Calculated properties

Crystal; System; Theory; d_min(Mo_ads-Cu_surf) [Å]
MoCl5/Cu(111), clean surface; molecularly adsorbed at 1.14 per nm²; vdW-DF2; 2.81